Computed values

formula & symmetry & method & rigidity modulus [GPa] & E [GPa] \\
\hline
Sc3ReO & Pm-3m & r2SCAN & 42 & 115 \\
SmTiNi & P4/nmm & r2SCAN & 36 & 95 \\
KTeS3 & P-1 & r2SCAN & 7 & 19 \\
tau-Mo2Co21B6 & - & r2SCAN & 115 & 299 \\
Hf2CoPd & Fm-3m & r2SCAN & 50 & 135 \\
BiCoC3O3 & I41/amd & r²SCAN+rVV10 & 4 & 12 \\
CaAcHg2 & Fm-3m & r2SCAN & 19 & 50 \\
Nd3S2Br5 & Pnma & r²SCAN+rVV10 & 20 & 53 \\
Pd2AuSn2 & P3m1 & r2SCAN & 17 & 50 \\
Fe6GaAl5 & Cmmm & r2SCAN & 81 & 204 \\
Mg16Co15Ge16As & I-42m & r2SCAN & 50 & 126 \\
LiNi6Ga6 & Immm & r2SCAN & 73 & 186 \\